Simulation summary

- Y₂Hf₂O₇ (Cm): r²SCAN calculated band gap 4.30 eV
- Sr₂Mn₂O₅ (Amm2): r²SCAN+U net magnetic moment 0.00 μB per atom
- GaTa4Se8 (F-43m): r²SCAN net magnetic moment 0.00 μB per atom
- TaOsGa₂ (Cmcm): r²SCAN volume 15.6 Å³ per atom